Formula	Symmetry	Case	Theory	Result
trigonal COW2(11-20)	P3m1	film 7.3 angstroms in thickness	GGA-PBEsol	VBM depth below vacuum 4.61 eV
cubic molybdenum cobalt silicide (MoCoSi)	F-43m	-	PET-OMat-S (machine-learned potential)	volume 14.2 Å³/atom